When Au2Lu (#191) (+3.6% uniaxial strain parallel to [0001]) is calculated with OFR2, the electronic density of states near the Fermi level (within about 0.2 eV) is 0.567 states/eV per atom, the average band velocity magnitude at EF is 6.063 10⁵ m/s and the uniaxial stress σ (positive in tension) is 3.343 GPa.
When InNi2 (#63) is calculated with DFT (r2SCAN), the unit-cell edge length a is 3.569 Å, the unit-cell edge length b is 11.59 Å, the c is 3.927 Å, the ρ is 9.498 g/cm3, the mean nearest-neighbour distance is 2.551 Å and the shortest Ni–neighbor distance in the first coordination shell is 2.549 Å.
We ran DFT (LDA) on a 2D sheet of Cl2Zn (under an in-plane biaxial strain of -0.75%) and found that its conduction band minimum below the vacuum level is 3.01 eV.
When CsIF2 (R-3m) is calculated with hybrid DFT (HSE06), the average electron effective mass is 0.80 m₀.
We ran DFT (r2SCAN) on Ba3O9Ti2Zr (#38) (remark: doubtful) and found that its harmonic mean of the directional hole effective masses is 1.423 m₀.
We ran DFT (r2SCAN) on CdNa2Sb2Sr (#115) (remark: doubtful) and found that its harmonic mean of the directional hole effective masses is 1.768 m₀.
When Bi2MnO6 (#162) is calculated with r2SCAN+rVV10, the theoretical energy band gap is 0.00 eV.
We ran WC on Cd3MgTe6Zn2 (#156) and found that its harmonic mean of the directional hole effective masses is 0.239 m₀.
We ran DFT (LDA) on Hf3MnPd12 (#123) ([001]–[110] shear strain: +4.5%) and found that its electronic density of states near the Fermi level (within about 0.4 eV) is 0.341 states/eV per atom, its spin polarization near the Fermi level is 14.07 % and its maximum atom-resolved spin moment is 3.914 Bohr magnetons.
We ran DFT (r2SCAN) on Cu4Co8Sn3Si (R-3m) (at 4 GPa) and found that its net spin moment is 0.46 Bohr magnetons per atom.
We ran vdW-DF2 on Si3CSe8 (C2) and found that its isotropic aggregate VS is 1.333 km s⁻¹ and its elastic-constant Debye temperature TD is 141.0 K.
When VNbMoMn (P42/mmc) (on the lattice of VWMoMn) is calculated with rVV10, the net spin moment is 0.00 Bohr magnetons per atom.
When Ga2CS (I-42d) is calculated with DFT-PBEsol, the heat of formation is -0.19 eV/atom.
We ran DFT-PBEsol on AlBPSb (#6) ((001) plane strained biaxially by -1%) and found that its volume per atom is 18.8 Å³/atom.
When C4H9N5 (#15) ((001) plane strained biaxially by -1.5%) is calculated with rVV10, the average electron effective mass is 4.01 m₀.
We ran DFT-PBEsol on Al3AsGaSb3 (#156) ((10-10) plane strained biaxially by +1%) (remark: doubtful: the k-mesh, or the interpolation on it, may be too coarse) and found that its electronic density of states near the Fermi level (within about 0.2 eV) is 0.035 states/eV per atom.
We ran DFT (r2SCAN) on Cd2HgTe4Zn (#6) and found that its average electron effective mass is 0.07 m₀.
When HfZrTaNbSn2 (Aem2) is calculated with PET-OMAD-S (machine-learned potential), the incompressibility is 128 GPa.
We ran hybrid DFT (HSE06) on LaPb2Pd (#63) (remark: without LO-TO splitting) and found that its ω_max(Γ) is 181 cm-1.
When C4CoLi3 (#71) is calculated with hybrid DFT (HSE06), the electronic density of states near the Fermi level (within about 0.2 eV) is 0.046 states/eV per atom, the spin polarization near the Fermi level is -0.53 % and the maximum atom-resolved spin moment is 0.499 Bohr magnetons.
We ran PET-OMat-S (machine-learned potential) on Bi5S5Sn (#12) and found that its volume per atom is 28.7 Å³/atom.
We ran DFT-PBEsol on GaI4Na3 (#139) and found that its average electron effective mass is 0.28 m₀.
We ran hybrid DFT (HSE06) on CuNa5O2Te (#123) ([100]–[001] shear strain: +1.2%) and found that its mean nearest-neighbour distance is 2.273 Å, its shortest Na–neighbor distance in the first coordination shell is 2.364 Å and its d_max from Na to its first coordination shell is 2.417 Å.
We ran DFT-PBEsol on Sr4Te3S (Pm-3m) (-1% uniaxial strain along [001]) and found that its volume per atom is 33.8 Å³/atom.
We ran rigid-ion Morse (force field) on MgZn2O3 (P3m1) and found that its volume per atom is 11.8 Å³/atom.
We ran DFT-PBEsol on Al5NiRhRu3 (#99) and found that its modulus of rigidity (Hill average) is 111.2 GPa, its polycrystalline Young's modulus (Hill) is 282.8 GPa, its second-order elastic constant C11 is 324.7 GPa, its second-order elastic constant C12 is 152.0 GPa, its second-order elastic constant C13 is 140.2 GPa and its second-order elastic constant C33 is 347.1 GPa.
When Ag8CuSn3 (P3m1) (at 0.5 GPa) is calculated with rVV10, the volume per atom is 20.2 Å³/atom.
When Br2Cl4CsMnRb (#119) is calculated with DFT (r2SCAN), the maximum atom-resolved spin moment is 3.138 Bohr magnetons.
We ran AM05 on InN4P3 (#8) (remark: doubtful: it includes the strain energy of another functional's geometry) and found that its heat of formation is 0.21 eV/atom.
We ran DFT (LDA) on Ge6MoTi2 (#21) ((001) plane strained biaxially by -1%) and found that its electronic density of states near the Fermi level (within about 0.2 eV) is 0.315 states/eV per atom, its E(ε) − E(0) is 3.248 meV/atom and its average in-plane stress (tensile positive) is -3.595 GPa.
We ran BLYP on Te5Tl2 (#12) and found that its theoretical energy band gap is 0.00 eV.
We ran PET-OMat-S (machine-learned potential) on Cu5Ir (#155) and found that its volume per atom is 12.4 Å³/atom.